Experiment gives NbSbO4 (Pna21) a density of 5.68 g/cm³ (stibiocolumbite). We ran PBEsol on stibiocolumbite (NbSbO$_4$) and found that its mass density is 5.74 g/cm³. When monoclinic TeS$_7$ (No. 8) is calculated with r2SCAN, averaged at 300 K, the average hole effective mass is 5.04 m_0. We ran r²SCAN on cubic Ra$_2$YNbO$_6$ (No. 225) and found that its V/N is 15.6 Å³ per atom. We ran r2SCAN+rVV10 on orthorhombic Ag$_2$CdGeO$_4$ (No. 31) and found that its E$_{form}$ is -1.06 eV atom⁻¹.